First-principles data

At the ωB97M-V/SMD//B3LYP-D4 with no outer waters level, [Ni(CH2N5)2(H2O)4] dissolved in water (octahedral, triplet, ligand bound by 2 ring N; ligand, in any protonation state: 5-aminotetrazolate) shows a lowest Wiberg bond order from Ni to the ligand's ring N of 0.23, a highest Wiberg bond order from Ni to the ligand's ring N of 0.25, a lowest Wiberg bond order from Ni to water of 0.14 and a highest Wiberg bond order from Ni to water of 0.15.